At the PBEsol level, MgZn2O3 (No. 156) ((0001) biaxial strain, ε_∥ = -3%, ε_⊥ = 0) shows a mean distance to the nearest neighbour of 1.930 Å, a shortest distance from Zn to its first shell of neighbours of 1.933 Å and a longest distance from Zn to its first shell of neighbours of 1.942 Å.
According to PBE, W2TeO9 (No. 65) (+1.5% [100]/[001] shear strain) has a mean distance to the nearest neighbour of 1.917 Å, a shortest distance from W to its first shell of neighbours of 1.915 Å and a longest distance from W to its first shell of neighbours of 1.920 Å.
According to r2SCAN, Hf2P (No. 189) ((0001) biaxial strain, ε_∥ = +3%, ε_⊥ = 0) has a mean distance to the nearest neighbour of 2.731 Å, a shortest distance from P to its first shell of neighbours of 2.612 Å and a longest distance from P to its first shell of neighbours of 2.976 Å.
According to PBEsol, InBiOTe (P4/nmm) (on the lattice of AgBiOTe) has a mean distance to the nearest neighbour of 2.668 Å and a mean distance from the In site to its 8 nearest neighbours of 3.010 Å.